First-principles data

| Compound | Symmetry | Case | Method | Result |
|---|---|---|---|---|
| Br4O4Sc3V | #42 | at 1.5 GPa | r2SCAN+D3(BJ)-ATM | average volume per atom 18.9 Å^3/atom |
| KRh2P2 | I4/mmm | - | GGA-PBEsol | resistivity ρ at 300 K 19.6 micro-ohm cm |